Computed values

the reactant complex of the gas-phase ligand exchange RhHCl2 + AlH3 → RhH2Cl + AlH2Cl, triplet by ωB97X-D3(BJ) -> Rh-Cl bond length (bond that breaks during the reaction) 2.22 Å, Mayer bond index of the Rh-Cl bond that the reaction cleaves 1.06, Al-H bond length (bond that breaks during the reaction) 1.74 Å, Mayer bond index of the Al-H bond that the reaction cleaves 0.50, r(Rh–H) for the bond made in the reaction 1.81 Å, Mayer bond order for the rhodium–hydrogen bond established in the course of the reaction 0.46
pre-reaction complex for the gas-phase abstraction reaction RhCl(CO)$_2$ + GeH$_3$ → Rh(CO)$_2$ + GeH$_3$Cl, spin-1/2 state by ωB97X-D3(BJ) -> Rh-Cl bond length (bond that breaks during the reaction) 2.27 Å, Mayer bond index of the Rh-Cl bond that the reaction cleaves 0.89, r(Ge–Cl) for the bond made in the reaction 3.16 Å, Mayer bond order for the germanium–chlorine bond established in the course of the reaction 0.06